crystal; symmetry; system; method; H adsorption energy (HSE06+D4) [eV]; HSE06-D4 adsorption energy of CO [eV]; E_ads(H) − E_ads(CO) (HSE06+D4) [eV]
Cu5Au3Te; P4/nmm; (001) surface; the study of adsorption in HSE06+D4 (starting from r2SCAN's structures); 0.80; -0.79; 1.59